First-principles data

crystal & space group & theory & result \\
\hline
MnRu$_{2}$PtNi$_{4}$ & P4/mmm & PBEsol & density 11.96 g/cm^3; mean nearest-neighbour (NN) spacing 2.544 Å; lattice constant a 3.649 Å; c-axis lattice parameter 7.166 Å; average distance from the Ru site to its 12 nearest neighbors 2.565 Å \\
Zr$_{2}$TaGe$_{6}$ & C222 & r2SCAN & density 8.514 g/cm^3; mean nearest-neighbour (NN) spacing 2.715 Å; lattice constant a 5.068 Å; b 8.836 Å; c-axis lattice parameter 6.961 Å; average distance from the Zr site to its 10 nearest neighbors 2.870 Å \\